First-principles data

the reaction cymene* → cyclo[C(CH(CH2)(CH3))CHCHC(CH3)CHCH]* + H* on Ru(10-15), cymene: p-cymene by rev-vdW-DF2 → d(C–H) at the transition state for the bond being cleaved 1.52 Å, magnitude of the TS imaginary frequency with the slab atoms held fixed 874 cm⁻¹, net Bader charge of the adsorbate at the transition state -0.32 e, ZPE difference between transition state and initial state -0.16 eV